## CH3CCH adsorbed on the Rh(100) surface
rev-vdW-DF2 results
remark: this method missed its lab check
adsorption energy E_ads (negative = bound): -3.30 eV
formation energy ΔEf with respect to gaseous CH4 and H2: 1.54 eV

## Ru(EtCp)2 adsorbed on fluorinated bixbyite In2O3(111), with 3.4 bridging F per nm², coverage 0.56 per nm², intact
ωB97M-V//r2SCAN+rVV10 results
remark: not checked against measurements
adsorption energy (negative if bound): -1.41 eV

## SiI3OC(CH3)(CHC(CH3)(O)) adsorbed on Ni/Si-terminated NiSi(010) (axes b < a < c)
r2SCAN+rVV10//rev-vdW-DF2 results
remark: the same calculation in rev-vdW-DF2 missed its lab check; a lower, chelated state may have been missed
adsorption energy E_ads (negative = bound): -3.32 eV
formation energy with gas-phase CH4, H2O, SiH4, HI and H2 molecules as reference: 0.17 eV

## W(CH3)6 on the Si-terminated (112) surface of tetragonal WSi2 bearing 3.2 N(CH3)2 species per nm², simulation cell of 1.24 nm² in the surface plane
r2SCAN+rVV10//rev-vdW-DF2 results
remark: the same calculation in rev-vdW-DF2 missed its lab check on clean surfaces
adsorption energy E_ads (negative = bound): -0.66 eV
shift in adsorption energy vs. the clean surface (positive if weaker): -0.05 eV

## Mo(C6H6)(CO)3 on NH-precovered Mo(110) (9.1 NH/nm²), simulation cell of 1.75 nm² in the surface plane
RPBE//rev-vdW-DF2 results
remark: the same calculation in rev-vdW-DF2 missed its lab check on clean surfaces; the layer rearranges into a lower form than its reference
adsorption energy E_ads (negative = bound): -0.62 eV

## InMe3 adsorbed on bare Si(111), with adatoms and rest atoms (2×2), adsorbed without dissociation, 0.65/nm²
RPBE-D3//r2SCAN+rVV10 results
remark: the same calculation in r2SCAN+rVV10 missed its lab check; at best metastable, as a reacted form is lower in r2SCAN+rVV10
adsorption energy (negative if bound): -0.84 eV

## HI adsorbed on Ru(0001) with an F precoverage of 11.8 nm⁻², simulation cell of 1.02 nm² in the surface plane
RPBE//rev-vdW-DF2 results
remark: the same calculation in rev-vdW-DF2 missed its lab check on clean surfaces
adsorption energy E_ads (negative = bound): 0.45 eV

## atomic I adsorbed on Si-terminated TaSi2(10-12) precovered with 11.8 Si per nm², 1.53 nm² cell
r2SCAN+rVV10//rev-vdW-DF2 results
remark: the same calculation in rev-vdW-DF2 missed its lab check on clean surfaces
adsorption energy E_ads (negative = bound): -2.71 eV

## Ir(acac)(CO)2 adsorbed on Ir(211) precovered with 1.6 acac per nm², 1.82 nm² cell, acac: acetylacetonate
rev-vdW-DF2 results
remark: this method missed its lab check on clean surfaces; the layer rearranges into a higher form than its reference, and a lower one may exist; the layer has a lower arrangement that the search missed; the search may have missed a lower arrangement of the layer
adsorption energy E_ads (negative = bound): -3.42 eV
shift in adsorption energy vs. the clean surface (positive if weaker): 0.94 eV

## SiH3N(CH3)2 adsorbed on Si-terminated MnP-type RhSi(011) (axes b < a < c) precovered with 3.8 N(CH3)2 per nm², 1.58 nm² cell
rev-vdW-DF2 results
remark: this method missed its lab check on clean surfaces; an adsorbed state may be short-lived; it may split as it lands
adsorption energy E_ads (negative = bound): -0.35 eV

## SiCl4 on CH3O-covered, Si-terminated NbSi2(10-12) (CH3O coverage 3.9 nm⁻²), simulation cell of 1.53 nm² in the surface plane
RPBE//rev-vdW-DF2 results
remark: the same calculation in rev-vdW-DF2 missed its lab check on clean surfaces
adsorption energy E_ads (negative = bound): 0.24 eV
shift in adsorption energy vs. the clean surface (positive if weaker): 0.02 eV

## TSA/clean Al(111), adsorbed without dissociation, 0.91/nm²
rev-vdW-DF2 results
remark: the same calculation in r2SCAN+rVV10 missed its lab check
adsorption energy (negative if bound): -0.55 eV

## TaCl5 on the GaN(0001) surface with 3/4 ML NH2 and 1/4 ML NH3 on the top Ga atoms, adsorbed without dissociation, 0.95/nm²
ωB97M-V//r2SCAN+rVV10 results
remark: not checked against measurements; the slab has an unscreened polarization field
adsorption energy (negative if bound): -0.76 eV

## pyridine adsorbed on Cu(100), with half a layer of Cl in fourfold hollows (c(2×2)), adsorbed without dissociation, 0.99/nm²
vdW-DF2 results
remark: not checked against measurements
adsorption energy (negative if bound): -0.34 eV

## C2H6 adsorbed on bare AlN(10-10), coverage 1.08 per nm², intact
RPBE-D3//r2SCAN+rVV10 results
remark: not checked against measurements
adsorption energy (negative if bound): -0.42 eV

## (benzene)(1,3-cyclohexadiene)ruthenium adsorbed on bare β-Mo2N(001), adsorbed without dissociation, 0.69/nm²
rev-vdW-DF2 results
remark: the same calculation in r2SCAN+rVV10 missed its lab check; partly dissociated, with a bond stretched by over 18%; the surface is metastable, as it has a lower form
adsorption energy (negative if bound): -3.18 eV